interstitial O near the interface of amorphous HfO2 on amorphous In2O3, 2.5 Å into the amorphous HfO2 from interface 1, bonded to 2 Hf + 1 O at charge +2, bonded to 3 Hf at charge -2 by DFT-r2SCAN (remark: one site in one model; a metastable level in HSE06; the same calculation in HSE06 missed its lab check) => (+1/0) charge transition level above the a-In$_{2}$O$_{3}$ VBM 0.11 eV